Simulation summary

Within LC-ωPBE-D3(BJ)/SMD//B3LYP-D4, the attack of HF₂⁻, accompanied by NH₄⁺, that cleaves the Si–O bond of Si(OH)F₂-OSiH₃ (a molecular model of SiO₂) in water (microsolvated by 3 additional H2O, c(preassociated etchant) = 1 mol/L, associative path) (remark: this method missed its lab check; the change with temperature is unreliable) is found to have a common logarithm of the transition-state theory (TST) rate per bond per second with 1 molar pre-associated etchant at 80 °C of 5.2.